Calculated properties

formula & space group & system & theory & result \\
\hline
In2RuO5 & Pnma, #62 & - & r2SCAN meta-GGA & calculated least direct gap 0.17 eV \\
CaTi2O5 & Pnma, #62 & treated as non-magnetic & r2SCAN meta-GGA & volume 10.8 Å³ per atom \\
CoSnO3 (cobalt metastannate) & R3c, #161 & - & r2SCAN meta-GGA & calculated band gap 0.51 eV \\
VCrB2 & P2_1/m, #11 & - & r2SCAN meta-GGA & density 6.03 g/cm³; cohesive energy 5.80 eV/atom; states at Fermi level 0.521 per eV per atom \\
TaCo3 & P6_3/mmc, #194 & - & r²SCAN, Reuss's bound at 300 K & Reuss bulk modulus at 300 K by r2SCAN 199.2 GPa \\
ClF·HF & P21 & - & HSE06 hybrid DFT & calculated band gap 4.62 eV \\
BiGaZrO5 & Pnma, #62 & - & the learned potential PET-MAD, at its own relaxed structure and not DFT's & volume in a learned potential, at its own relaxed structure 13.00 Å³ per atom; formation energy in a learned potential, at its own relaxed structures -2.378 eV per atom; energy above rivals in a learned potential, at its own relaxed structures 94 meV per atom \\
Cr2Nb8O7 & I4/mmm & - & r2SCAN meta-GGA & bulk modulus 249 GPa \\
stannite copper cadmium tin sulfide & - & - & r²SCAN+rVV10 & magnetic moment 0.00 μB per atom \\
CaScCF & P4_2/mmc, #131 & - & r2SCAN meta-GGA & formation energy -1.81 eV per atom \\
ScPd2Ge & Fm-3m, #225 & - & r2SCAN meta-GGA & volume 16.0 Å³ per atom \\
ZrVO3 & R3c & - & HSE06 hybrid DFT & mean altermagnetic splitting in HSE06 0.021 eV \\